Calculated properties

1. free pair of neutral technetium and tungsten atoms, lowest-lying state found, unrestricted orbitals: scalar-relativistic PBE0 (remark: unlike r2SCAN's) net number of unpaired spins (0.8 Å apart) 1
2. non-crystalline InGaZnO$_{4}$, O atom (neighbours Ga at 1.84 Å (which has 4 O), Ga at 1.88 Å (4 O), In at 2.29 Å (6 O), Zn at 2.39 Å (5 O); 3.27 Å from the defect) at interstitial H (charge -1; as H on metal; nearest metals Ga at 1.5 Å, Zn at 2.3 Å, Ga at 2.5 Å, Ga at 2.9 Å and Zn at 3.0 Å): HSE06 on r2SCAN geometries (remark: such values missed their lab check; a learned potential made the glass; the structure isn't a minimum in HSE06; usually not the lowest form at this charge; the sign means little, as η is near 1) quadrupole coupling C_Q of ¹⁷O -3.72 MHz, field-gradient asymmetry η 0.91
3. Ag, Fe$_{Ag}$: RPBE (remark: a doubtful electronic state; the same calculation in PBEsol missed its lab check) relaxation volume -4.7 Å³, slope of the formation energy with tensile biaxial strain in the (111) plane 25 meV/%, slope of the formation energy with tensile strain under uniaxial stress along [100] 4 meV/%
4. one extra H2O molecule (intact or dissociated into two OH groups) in amorphous In-Ga-Zn-O (In:Ga:Zn = 2:1:2): r²SCAN (remark: a learned potential made the glass; not checked against measurements, and a related check on crystals missed) standard deviation over sites beside voids of the energy as two hydroxyls less that as the whole molecule 0.20 eV
5. a shorted capacitor of polar (Pca21) Hf0.5Zr0.5O2 (001) between LaO-ended LaNiO3(001) electrodes, 8 cation planes thick, ordered alloy, cubic perovskite LaNiO3 strained to fit the film, abrupt single-domain model, polarization counted from cubic fluorite: PBEsol on r2SCAN+rVV10 geometries (remark: the same calculation in r2SCAN+rVV10 missed its lab check; the electrode is strained by up to 6.2%; an electrode reconstructed; includes any change in the interface's bonding) change in the electron barrier on polarization switching (pointing away from the electrode minus toward it) 0.30 eV
6. gaseous RuH2Cl, name: chlorodihydridoruthenium: CCSD(T)//ωB97X-D3(BJ) (remark: not checked against measurements; a species has a lower, rearranged form) vertical ionization energy 8.74 eV, vertical electron affinity 1.51 eV, adiabatic electron affinity 2.40 eV
7. SiO$_{2}$ on strained Si$_{0.75}$Ge$_{0.25}$(001) lattice-matched in plane to Si, Si atom (bonded to 1 H at 1.61 Å, 3 Si at 2.34 to 2.36 Å and 1 Ge at 2.61 Å; bonded to the added H; 4.4 Å into the Si0.75Ge0.25 from the interface) at interstitial H (charge -1; 3.4 Å into the Si0.75Ge0.25 from the interface) in a stack: HSE06 ΔSCF (remark: atoms' shifts narrowly missed their lab check; one small model of the interface; the alloy is an ordered stand-in; the frozen core made Si's shifts 12% too large in test molecules) core-level Si 2p binding-energy shift (relative to the same atom without the defect) -0.51 eV
8. an isolated pair of neutral N and Cr atoms, lowest electronic state found, head-on collision, by centre-of-mass energy: scalar-relativistic PBE0 (remark: not checked against measurements) distance of closest approach (at 1 eV) 1.211 Å, distance of closest approach (at 3 eV) 1.162 Å, distance of closest approach (at 10 eV) 1.052 Å, distance of closest approach (at 30 eV) 0.900 Å, distance of closest approach (at 100 eV) 0.713 Å, distance of closest approach (at 300 eV) 0.540 Å
9. α-quartz SiO2(0001) with 9.7 geminal silanols per nm², ordered monolayer of the aminosilane C12H29NSi (O-H* + R-SiMe2(NMe2) → O-SiMe2R* + HNMe2, R = octyl), 1.95 molecules per nm², 2 per cell: rev-vdW-DF2 (remark: not checked against measurements) reaction energy per molecule (from the uncoated surface and the gas, negative if favourable) -1.00 eV, reaction energy per area (from the uncoated surface and the gas, negative if favourable) -1.9 eV/nm²
10. Si, (In$_{Si}$–Si$_{i}$) defect complex, charge 0, spin 1/2, about Cs symmetry, nucleus: Si with 4 Si at 2.35 to 2.40 Å, 2.73 Å from the atom with the most spin: DD-PBE0 on HSE06 geometries (remark: probably depends on the cell's size; rough, as it's sensitive to the k-mesh; the isotropic part lacks core polarization) isotropic ²⁹Si hyperfine coupling a -4.24 MHz, axial ²⁹Si hyperfine coupling b (A∥ = a + 2b) 0.45 MHz
11. alpha-Ga2O3 [R-3c], Zn on Ga's site, charge -1, no free-carrier scattering, 1e20 defects/cm³, averaged over directions: r2SCAN + T-matrix and Boltzmann transport (remark: this method missed its lab check on dopants that give free carriers) lattice thermal conductivity at 300 K (with only the defect's mass change) 16.3 W/(m K)
12. clean (110) facet of W, triethylaluminium adsorbed on a full inhibitor layer of aniline (bound by aniline → C6H6N* + ½ H2; 2.0 per nm²), less one molecule per cell,, lateral cell area: 1.48 nm²: transition-state theory on optB88-vdW//r2SCAN+rVV10 (remark: not checked against measurements; with estimated vibrations) Arrhenius activation energy of molecular desorption (250 °C) 2.18 eV, log10 of the rate constant of molecular desorption in s⁻¹ (150 °C) -5.5, log10 of the rate constant of molecular desorption in s⁻¹ (250 °C) -0.5, log10 of the rate constant of molecular desorption in s⁻¹ (350 °C) 2.8
13. the gas-phase oxidative addition Pt(CH3)2(CO) + H2 → PtH2(CH3)2(CO): CCSD(T)//ωB97X-D3(BJ) (remark: the same calculation in ωB97M-V missed its lab check on activation energies; strong spin-orbit coupling is left out; its basis overbinds saddles with such heavy atoms, so the barrier is probably too low) transition-state enthalpy at 298 K (relative to the separated reactants, triplet path, step 1 of 2) 195.8 kJ/mol
14. electron-impact cracking of CF$_{2}$ClBr gas to CF$_{2}$Br⁺ + Cl + 2e⁻: r2SCAN-D4//ωB97X-D3(BJ) thermochemical threshold energy at 0 K 11.72 eV
15. HfO$_{2}$:Si (Pca2₁, Si on 6.25% of cation sites), stress-free cell, one SQS of composition Hf$_{30}$Si$_{2}$O$_{64}$, uniform +P to -P reversal, polar ↔ spacer layers: GGA-PBEsol (remark: not checked against measurements) switching barrier 38.1 meV per formula unit, energy of the reversed state relative to the start, with the dopants left in place 1.7 meV per formula unit, spontaneous polarization (half the charge switched along c) 42.2 μC/cm²
16. H2O adsorbed on Cu(100), with half a layer of Cl in fourfold hollows (c(2×2)), coverage 0.99 per nm², intact: r2SCAN+rVV10 shortest nonbonded distance from adsorbate H to surface Cl 2.62 Å, largest change in O-H bond length on adsorption 0.002 Å
17. ZrO2 [Pca21], Cu on Zr's site: r2SCAN with HSE06 band edges (remark: this method missed its lab check on levels) zero phonon line (electron capture at charge -1) 3.58 eV, relaxation energy (electron capture at charge -1) 0.83 eV, mean phonon energy (electron capture at charge -1) 64 meV, lower bound on the Huang Rhys factor (electron capture at charge -1) 13.0, classical barrier to nonradiative capture (electron capture at charge -1) 2.28 eV, emission width at 300 K (electron capture at charge -1) 0.59 eV
18. CHF3 adsorbed on amorphous HfO2 with 6.7 OH per nm², coverage 0.84 per nm², intact: r2SCAN+rVV10 (remark: one small patch, and a learned potential made the glass) shortest bond from adsorbate F to surface Hf 2.69 Å, largest change in C-F bond length on adsorption 0.023 Å, largest change in C-H bond length on adsorption -0.002 Å
19. t-Hf$_{0.5}$Zr$_{0.5}$O$_{2}$ (110) slab in vacuum (P42/nmc, 6 cation layers), orientation referred to a 3.6 Å × 3.6 Å × 5.2 Å cell, cation planes alternately Hf and Zr, 1 surface O replaced 1:1 with NH per 26 Å² on each face: r2SCAN+rVV10 (remark: not checked against measurements; it may have no barrier to the lower form; only metastable) mean bond length in cation layer 1 (counted from the surface, mean of both faces) 2.097 Å, mean bond length in cation layer 2 (counted from the surface, mean of both faces) 2.141 Å, mean bond length in cation layer 3 (counted from the surface, mean of both faces) 2.139 Å
20. free pair of neutral lithium and cobalt atoms, sign convention: + for a positive Co end, state: lowest found: scalar-relativistic r2SCAN dipole moment (0.3 Å apart) 2.04 D, dipole moment (0.35 Å apart) 2.21 D, dipole moment (0.4 Å apart) 2.35 D, dipole moment (0.45 Å apart) 2.46 D, dipole moment (0.5 Å apart) 2.53 D, dipole moment (0.6 Å apart) 2.49 D
21. zincblende AlN with 8.33% La cation substitution, fully relaxed Al$_{44}$La$_{4}$N$_{48}$ supercell, one special quasi-random structure: LDA (remark: not checked against measurements) energy relative to the wurtzite phase 51.2 meV per formula unit
22. vanadium-doped 2H-WS$_{2}$ (P63/mmc) at a doping level of 3.7×10²⁰ atoms/cm³ (2% W-site substitution), layered bulk crystal, periodic neutral dopants, pristine r2SCAN+rVV10 cell, no SOC: r2SCAN on r2SCAN+rVV10 geometries (remark: the same calculation in HSE06 missed its lab check) optical effective mass of the holes 0.732 m_e, unscreened plasma energy 0.832 eV
23. CoF$_{2}$ [P4$_{2}$/mnm]: rev-vdW-DF2 (remark: not checked against measurements; open d shells are described poorly without a U) harmonic free energy of formation at 200 °C (from solid Co and F2 gas at 1 bar) -1.521 eV/atom, harmonic free energy of formation at 300 °C (from solid Co and F2 gas at 1 bar) -1.470 eV/atom, harmonic free energy of formation at 400 °C (from solid Co and F2 gas at 1 bar) -1.420 eV/atom
24. brookite-type TiO$_{2}$ in which tellurium replaces 1 of the titanium atoms in 8 formula units, P1, zero stress: r2SCAN+rVV10 (remark: not checked against measurements; the brookite cell's phonons weren't tested) shortest lattice constant 5.220 Å, middle lattice constant 5.470 Å, longest lattice constant 9.351 Å, volume per formula unit 33.37 Å³, largest displacement from an ideal site 0.48 Å